With r2SCAN+rVV10, we obtain for a vacant O site near the amorphous SiO2/monolayer MoS2 interface (a-SiO2 side, 5.5 Å from interface 2, site with 2 Si nearest neighbors) (remark: one site in one model; one charge is only metastable; not converged with the cell's size; the same calculation in HSE06 missed its lab check) an E(+2/+1) − Ev, 1L-MoS2 of -0.33 eV and an E(+2/0) − Ev, 1L-MoS2 of -1.10 eV.